Computed values

crystal	symmetry	system	method	result
YCu4In	F-43m	-	HSE06 + spin-orbit coupling	σ/τ at zero doping and T = 300 K 9.8 ×10¹⁸ per Ω m s; σ/τ at zero doping and T = 600 K 16 ×10¹⁸ per Ω m s; σ/τ at zero doping and T = 900 K 25 ×10¹⁸ per Ω m s
Gd3RuO7	Cmc21	-	DFT (r2SCAN)	thermal pressure coefficient along the a axis at 300 K 2.9 MPa/K; thermal pressure slope ∂P_th/∂T along b at 300 K -0.20 MPa/K; compressive thermal stress along c per unit temperature rise in a fixed cell at 300 K 3.7 MPa/K
YSbSe3	P2_1/m	at 600 K	r2SCAN+rVV10	grain-interior phonon thermal conductivity parallel to a at 100 nm grain size 1.2 W/(m·K); κ_L ∥ b (within one 100 nm grain) 2.2 W/(m·K); lattice thermal conductivity κ_L of an individual 100 nm crystallite along the c axis 0.31 W/(m·K)
SmN	Fm-3m	positive charge carriers (holes)	hybrid DFT (HSE06)	(PF/τ)_max (300 K) 24 ×10¹⁰ W/(m K² s); (PF/τ)_max (600 K) 84 ×10¹⁰ W/(m K² s); (PF/τ)_max (900 K) 160 ×10¹⁰ W/(m K² s)